Calculated properties

At the HISS level, a tin–vacancy defect pair (Sn_Hf–v_O) in m-HfO2 (3-fold Hf-coordinated O site, mean distance 2.08 Å, total magnetic moment 0 μB for q = +2 and 1 μB for q = +1, metastable configuration for q = +2) (remark: one charge is never the lowest (negative U); the host also self-traps holes; such values missed their lab check) shows a full width at half maximum of the emission band at 0 K for hole capture at charge +1 of 0.57 eV. At the DFT-HSE06 level, the cobalt interstitial (Co_i) in 4H-CSi (space group P6_3mc) (net spin moment: 1 μB for charge 0, 0 μB for charge -1) (remark: one charge is never the lowest (negative U); such values missed their lab check) shows a free-to-bound emission linewidth at 0 K (electron capture in charge state 0) of 0.36 eV and a full width at half maximum of the emission band at 0 K for hole capture at charge -1 of 0.38 eV. According to HISS, iron on the silicon site (Fe_Si) in low quartz (O2Si) (net spin moment: 5 μB for charge -1, 4 μB for charge -2) (remark: such values missed their lab check) has a full width at half maximum of the emission band at 0 K for hole capture at charge -2 of 0.66 eV. At the DFT-r2SCAN level, a substitutional magnesium impurity (Mg_Si) in diamond cubic Si (net spin moment: 3 μB for charge +1, 2 μB for charge 0) (remark: the spin is unsure; one charge would lose its carrier to a band; such values missed their lab check) shows a free-to-bound emission linewidth at 0 K (electron capture in charge state +1) of 0.09 eV. According to DFT-r2SCAN, a manganese–vacancy defect pair (Mn_Ga–v_Ga) in α-GaN (net spin moment: 1 μB for charge +2, 2 μB for charge +1) (remark: the spin is unsure; may be a broken-symmetry spin state; such values missed their lab check) has a free-to-bound emission linewidth at 0 K (electron capture in charge state +2) of 0.32 eV. According to DD-r2SCAN, the silver interstitial (Ag_i) in β-N4Si3 (space group P6_3/m) (net spin moment: 1 μB for charge -2, 0 μB for charge -3) (remark: one charge is never the lowest (negative U); such values missed their lab check) has a full width at half maximum of the emission band at 0 K for hole capture at charge -3 of 0.59 eV. According to DD-r2SCAN, platinum on the gallium site (Pt_Ga) in monoclinic GaInO4Zn (space group P2/m) (ordered-cation model, N↑ − N↓ equivalent to 1 μB at q = 0 and 0 μB at q = -1) (remark: such values missed their lab check) has a full width at half maximum of the emission band at 0 K for hole capture at charge -1 of 0.46 eV. According to DD-r2SCAN, Ru on Al's site in wurtzite AlN (space group P63mc) (net spin 2 μB at charge -1 and 3 μB at charge -2) (remark: the spin is unsure; a lower electronic state was found; such values missed their lab check) has a free-to-bound emission linewidth at 0 K (electron capture in charge state -1) of 0.45 eV. According to HISS, the carbon interstitial (C_i) in β-Ga2O3 (net spin moment: 0 μB for charge +2, 1 μB for charge +1) (remark: one charge is never the lowest (negative U); the host also self-traps holes; such values missed their lab check) has a full width at half maximum of the emission band at 0 K for hole capture at charge +1 of 0.66 eV.